Computed values

Crystal, Case, Theory, Remark, Nuclear quadrupole coupling constant C_Q of ¹⁷O [MHz], Quadrupolar asymmetry
"a-InGaZnO4 (low density, 5.24 g/cc)", "O atom (bonded to 1 In, 1 Ga and 1 Zn at 1.84 to 2.18 Å), defect-free, quenched sample 2", r²SCAN, such values missed their lab check; a learned potential made the glass, -4.36, 0.67